Calculated properties

formula & space group & system & theory & remark & result \\
\hline
Ge(111):H with one H on every top-layer Ge atom, plus 9.6 adsorbed H per nm² & - & surface unit cell of 1.25 nm² & r²SCAN+rVV10 & a rebuilt layer, which a real surface needn't reach; from a provisional projection & pre-modification mean ICOHP of the Ge-Ge back bonds that survive, at surface Ge that becomes bonded to 1 added H -5.27 eV; ⟨ICOHP⟩ of intact Ge–Ge backbonds, after modification, surface Ge with 1 added H -5.34 eV \\
amorphous mixed oxide of indium, gallium and zinc in the atomic proportions 3:2:1 & - & In atom (bonded to 5 O; 3.64 Å from the defect) at interstitial H (charge -1; as H on metal; nearest metals Ga at 1.7 Å, Ga at 1.9 Å, Ga at 2.8 Å, Ga at 2.9 Å and In at 3.3 Å) & DFT-r2SCAN & such values missed their lab check, which had only other elements; a learned potential made the glass; usually not the lowest form at this charge & ¹¹⁵In C_Q -345 MHz; quadrupole asymmetry parameter η 0.17 \\
4H-silicon carbide & - & S-S pair (S_C–S_C), 4H polytype, charge +1, spin 1/2, on the hexagonal site of C and the quasi-cubic site of C, about Cs symmetry, nucleus: S with 4 Si at 2.17 to 2.55 Å, part of the defect, 3.36 Å from the atom with the most spin & DD-PBE0 on HSE06 geometries & - & ³³S quadrupolar coupling constant C_Q 10.7 MHz; local spin population from Voronoi analysis 0.002 electrons \\
amorphous Ga-Zn oxide (Ga:Zn = 1:5) & - & O atom (bonded to 4 Zn; 2.88 Å from the defect) at an O vacancy with one H 2.4 Å away (charge -1; as H on metal; the missing O was bonded to 4 Zn; the metals nearest to the vacant site are Zn at 1.6 Å, Zn at 1.6 Å, Zn at 1.8 Å, Zn at 2.3 Å and Zn at 3.2 Å) & DFT-r2SCAN & such values missed their lab check; a learned potential made the glass; the structure isn't a minimum in HSE06; it may ionize in a larger cell; metals trap two of the electrons, and in HSE06 such forms are almost never as stable as charge +1 & nuclear quadrupole coupling constant C_Q of ¹⁷O -2.07 MHz; quadrupole asymmetry parameter η 0.76 \\
HZO & Pc & Al-La pair (Al_Hf–La_Hf), polar orthorhombic phase, Hf and Zr in alternate (001) planes, charge -1, spin 1/2, about C1 symmetry, nucleus: Hf with 7 O at 2.08 to 2.20 Å, 3.55 Å from the atom with the most spin & r²SCAN on HSE06 geometries & this charge is never the stable one & local spin population from Voronoi analysis -0.002 electrons \\
InGaZnO4 & P2/m & Hf on In's site next to Zn on Ga's site, Ga and Zn ordered in rows, charge +1, spin 1/2, on the In site with 6 O at a mean 2.19 Å, about Cs symmetry, nucleus: Ga with 5 O at 1.88 to 1.99 Å, 1.94 Å from the atom with the most spin & r²SCAN on HSE06 geometries & the isotropic part lacks core polarization; in a test radical the isotropic part was over 25% off the all-electron value & Fermi contact term for ⁶⁹Ga -63.4 MHz; ⁶⁹Ga anisotropic hyperfine parameter b (A∥ = a + 2b) 0.98 MHz \\
clean GaN(10-10) surface & - & ordered monolayer of the phosphonic acid C11H26NO3P (R-PO(OH)2 → RPO3H* + H*, R = 11-aminoundecyl, H* on a surface anion), 4.06 molecules/nm², 2 per cell & rev-vdW-DF2 & this kind of calculation missed its lab check; such tilts were far too large; protons moved, so the layer isn't quite the equation's product & mean chain tilt from the substrate normal 43.5 ° \\
rhodium aluminide & Pm-3m & Ga-on-Rh substitution (Ga_Rh), Δμ_i ≤ 0 and vacancy E_f ≥ 0 as the only bounds on the rich limits, no limits from other compounds & RPBE on r²SCAN geometries & not checked against measurements & solution energy of Ga under Rh-rich conditions, relative to bulk Ga 2.89 eV; solution energy of Ga under Al-rich conditions, relative to bulk Ga 1.31 eV \\
interstitial O near the interface of amorphous HfO2 on amorphous InGa3Zn2O8 & - & 5.9 Å into the amorphous InGa3Zn2O8 from interface 1, bonded to 1 Ga + 1 O + 1 Zn at charge 0, bonded to 3 Ga at charge -2, Fermi level at the VBM of amorphous InGa3Zn2O8, against O2 molecules & HISS & one site in one model; not checked against measurements & E_f (q = 0) 1.17 eV \\
gas-phase reaction WF6 + Si(OOH)(OSiH3)3 → W(OOSi(OSiH3)3)F5 + HF & - & second reactant: a molecular model of a hydroperoxide; surface modeled: silica & PBE0-D3(BJ)//ωB97X-D3(BJ) & not checked against measurements; the new group bends back onto the metal, which a surface may not allow & reaction enthalpy ΔH_r (298 K) 7.3 kJ/mol \\
reaction Si2H6* → 2 SiH3* on Si-terminated CoSi2(111) precovered with 1.3 iPr-amd per nm² & - & 1.49 nm² cell, iPr-amd: N,N'-diisopropylacetamidinate & optB88-vdW//rev-vdW-DF2 & not checked against measurements & energy change of the surface reaction, each species adsorbed on its own -0.94 eV \\
amorphous mixed oxide of indium, gallium and zinc in the atomic proportions 5:1:6 & - & Ga atom (bonded to 4 O; 3.25 Å from the defect) at an O vacancy with one H 2.7 Å away (charge -1; as H on metal; the missing O was bonded to 2 In and 2 Zn; the metals nearest to the vacant site are In at 1.7 Å, Zn at 1.9 Å, In at 2.0 Å, Zn at 2.7 Å and Ga at 3.6 Å) & DFT-r2SCAN & not checked against measurements; a learned potential made the glass; it may ionize in a larger cell; metals trap two of the electrons, and in HSE06 such forms are almost never as stable as charge +1; without the cell's charged background, about 0.2 eV higher per unit of positive charge; with the core hole its sign may differ & Ga 1s binding energy shift in the initial-state approximation, relative to the Ga mean in the pristine film 0.26 eV; Ga 1s binding energy shift without final-state effects, relative to the same atom in the absence of the defect -0.13 eV \\
gaseous S2 & - & name: disulfur & binary-encounter-Bethe (BEB) theory on G0W0 levels//ωB97X-D3(BJ) & this method missed its lab check & maximum total EI cross section 7.40 Å² \\
FeF3(01-12) surface at its five-coordinated site & - & reaction Fe* + 3 F* + 3 CH4(g) → Fe vacancy + Fe(CH3)3(g) + 3 HF(g) at a top Fe atom (originally bonded to 5 F), surface unit cell of 1.33 nm² & r²SCAN+rVV10 & this method missed its lab check on which materials etch & total reaction energy per atom removed 9.48 eV \\
zircon (ZrSiO4) & - & N-Y pair (N_O–Y_Zr), charge 0, spin 1, about Cs symmetry, nucleus: O with 1 Si at 1.58 Å, 1 Zr at 2.16 Å and 1 Y at 2.38 Å, 2.61 Å from the atom with the most spin & DFT-HSE06 & - & N_p↑ − N_p↓ in the atom's PAW sphere 0.038 electrons \\
near-interface N_O in an a-HfO2/a-InGaZn4O7 stack & - & site with 1 Ga, 1 In and 2 Zn neighbors in amorphous InGaZn4O7, 1.9 Å away from interface 2 & DFT-HSE06 & one site in one model; shallow levels aren't counted; a nearby site is lower; a lower state of another sort isn't counted; includes a wider rearrangement of the stack; a more oxidized form may be more stable & stable defect charge at E_F − E_V = 0, with E_V that of a-InGaZn4O7 5 e; stable defect charge for the Fermi level at the bottom of the conduction band of amorphous InGaZn4O7 -1 e \\
a 3-atom Nb cluster on bare wurtzite ZnO(10-10) & - & unreacted with the surface & r²SCAN+rVV10 & this method missed its lab check; rests on an intact structure that is metastable against reacting with the surface; the flat form isn't level & energy difference between heaped or upright and flat-lying structures (former minus latter) 1.08 eV \\
V_O with 2 added F near the m-HfO2(001)/a-SiO2 interface & - & interface 1, 2.5 Å deep in the monoclinic HfO2 & DFT-r2SCAN & one site in one model; not checked against measurements & total energy gain from adding 2 free F atoms, charge state +1 throughout 9.34 eV; total energy gain from adding 2 free F atoms, charge state 0 throughout 11.72 eV; binding energy (positive if bound) relative to 2 free F atoms (Fermi level at the VBM of monoclinic HfO2) 6.53 eV; binding energy (positive if bound) relative to 2 free F atoms (Fermi level at mid-gap of monoclinic HfO2) 10.75 eV; binding energy (positive if bound) relative to 2 free F atoms (Fermi level at the CBM of monoclinic HfO2) 11.39 eV \\
conversion of [ReO3(OH)(H2O)] to [ReO3(C2HO4)(H2O)2] by uptake of one C2H2O4 molecule in water & - & ligand, in any protonation state: oxalate & LC-ωPBE-D3(BJ)/SMD//B3LYP-D4 with no outer waters & not checked against measurements, and ωB97M-V/SMD's mean absolute error on binding constants is 9.3 log units & logarithm of the equilibrium constant (log_10 K) at 25 °C -3.6 \\
interstitial H near the interface of HfO2/SiO2 on Si0.75Ge0.25(001) strained to Si & - & 1.3 Å into the amorphous SiO2 from interface 1, the upper (001) face of Si0.75Ge0.25 against SiO2, bonded to 1 Si at charge +1, bonded to 1 Si at charge -1 & HISS & one site in one model; shallow levels aren't counted; its rebonding leaves an atom further out short of a bond & most stable defect charge state with the Fermi energy at the valence-band maximum of Si0.75Ge0.25 1 e; thermodynamically stable charge state at E_F = E_CBM in Si0.75Ge0.25 -1 e \\
α-gallium(III) oxide & R-3c & vanadium-on-Ga substitution, using elemental reference phases for the atomic chemical potentials & rev-vdW-DF2 with HSE06 band edges & not checked against measurements & formation energy (E_F = E_g/2) -1.97 eV; lowest-formation-energy charge state at midgap 2 e \\
Be-Zr codoped zincblende GaN with 16.7% and 16.7% of the cations replaced, respectively & - & fully relaxed, single Ga32Be8Zr8N48 SQS & r²SCAN+rVV10 & - & average effective coordination number of Ga 4.0; mean bond length of gallium atoms 1.950 Å; average effective coordination number of Zr 4.0; mean bond length of zirconium atoms 2.057 Å; average effective coordination number of Be 3.9; mean bond length of beryllium atoms 1.818 Å \\
amorphous In-Ga-Zn oxide (In:Ga:Zn = 2:2:1) & - & O atom (of a hydroxyl; neighbours In at 2.32 Å (which has 6 O), In at 2.34 Å (5 O), In at 2.35 Å (6 O); H at 0.989 Å; 0.99 Å from the defect) at interstitial H (charge +1; as a hydroxyl; nearest metals In at 2.7 Å, Zn at 2.9 Å, In at 3.0 Å, Zn at 3.0 Å and In at 3.0 Å), 1 eV broadening, energy scale calibrated to ZnO's measured peak & r²SCAN with half a core hole & not checked against measurements; a learned potential made the glass; includes a lasting rearrangement of the glass & O K-edge absorption intensity at the top of peak 1 of 3 (as a cross section) 0.66 Mb; X-ray absorption cross-section σ at the 2nd of 3 O K-edge peaks 1.12 Mb; O K-edge absorption cross section at the 3rd of 3 peaks 0.64 Mb \\
bixbyite indium(III) oxide & - & Mn-on-In substitution (Mn_In), In(C2) site, +2 charge state, 2 unpaired electrons, without free-carrier scattering, defect density 1×10^20 cm^-3 & r²SCAN + T-matrix and Boltzmann transport & this method missed its lab check on dopants that give free carriers; the defect's scattering is probably a little low; leaves out scattering by the defect's spin or reorientation; sensitive to a small gap between the defect's levels & lattice thermal conductivity κ_L at 200 K 18.9 W/mK; lattice thermal conductivity κ_L at 400 K 8.77 W/mK; lattice thermal conductivity κ_L at 600 K 5.96 W/mK \\
β-Si3N4(0001) with no adsorbed species & - & band of the N-C stretch of CH2 bonded to C and N (the 4th highest in wavenumber of 4 such; one mode per cell) at the reacting site after the step Hf(NEtMe)4 → Hf(NEtMe)3* + NEtMe*, 1.5 nm² supercell & r²SCAN+rVV10 & such values missed their lab check in r2SCAN+rVV10; the product may have lower forms & harmonic normal-mode frequency 825 cm-1; ν̃_harm with H replaced by ²H 700 cm-1 \\
corundum (aluminum oxide) & - & N-on-O substitution (N_O), μ_tot(q = +1) = 0 μB, μ_tot(q = 0) = 1 μB & DFT-HSE06 & the spin is unsure; a lower electronic state was found; one vibration describes it poorly; such values missed their lab check & S (q = +1, from the q = 0 geometry) 25; effective phonon energy ħΩ in charge state +1, along the +1/0 configuration coordinate 69 meV; S (q = 0, from the q = +1 geometry) 92; effective phonon energy ħΩ in charge state 0, along the +1/0 configuration coordinate 53 meV; emission bandwidth at 0 K for electron capture by a center of charge +1 1.27 eV \\
tetragonal STO & I4/mcm & Co-on-Ti substitution (Co_Ti), charge -2, spin 3/2, about Ci symmetry, nucleus: Ti with 6 O at 1.82 to 2.05 Å, 3.85 Å from the atom with the most spin, mean of 2 alike & r²SCAN on HSE06 geometries & some of the distortion may be the host's own & local spin population from Voronoi analysis 0.007 electrons \\
amorphous indium-gallium oxide (2:1 In:Ga) & - & In atom (bonded to 7 O; to 6 O without the defect; 3.96 Å from the defect) at an O vacancy (charge 0; the missing O was bonded to 2 In and 2 Ga; nearest metals In at 1.8 Å, Ga at 1.8 Å, In at 2.1 Å, Ga at 2.3 Å and Ga at 3.7 Å) & DFT-r2SCAN & not checked against measurements; a learned potential made the glass; with the core hole its sign may differ & In 1s binding energy shift in the initial-state approximation, relative to the In mean in the pristine film 0.01 eV; In 1s binding energy shift without final-state effects, relative to the same atom in the absence of the defect 0.00 eV \\
amorphous Ga-Zn oxide (Ga:Zn = 2:1) & - & O atom (neighbours Ga at 1.85 Å (which has 5 O), Ga at 1.86 Å (5 O), Zn at 1.87 Å (4 O)), defect-free, quenched sample 2, 1 eV broadening, energy scale calibrated to ZnO's measured peak & r²SCAN with a full core hole & not checked against measurements; a learned potential made the glass & O K-edge absorption intensity at the top of peak 1 of 3 (as a cross section) 1.23 Mb; X-ray absorption cross-section σ at the 2nd of 3 O K-edge peaks 0.66 Mb; O K-edge absorption cross section at the 3rd of 3 peaks 0.42 Mb \\
nickel monosilicide & Pnma & Br interstitial migration, kick-out configuration with Br in place of Si at the energy minimum, taken at the highest saddle for 3D migration, with 3 Ni and 3 Si around Br and host Si away from the lattice positions & DFT-r2SCAN & - & shortest bromine-nickel distance 2.21 Å; shortest bromine-silicon distance 2.28 Å; distance from Br to the nearest ideal Si lattice site (vacant) 1.55 Å \\
amorphous SiO2 with 4.1 OH per nm² & - & band of the O-H stretch of hydrogen-bonded OH bonded to Si (one mode per cell) at the reacting site before the step O-H* + O-HfBr3* → (O)2HfBr2* + HBr (earlier: HfBr4 binds at O-H and loses Br as HBr), 1.5 nm² cell & r²SCAN+rVV10 & not checked against measurements; one small patch, and a learned potential made the glass & IR intensity per cell with the field normal to the surface 22 km/mol \\
reaction Pt(acac)2(g) + 16 N2O(g) → Pt(s) + 10 CO2(g) + 7 H2(g) + 16 N2(g) & - & acac: acetylacetonate & CCSD(T) with measured sublimation enthalpies & - & change in enthalpy on reaction, ΔH, at 298 K -48.67 eV \\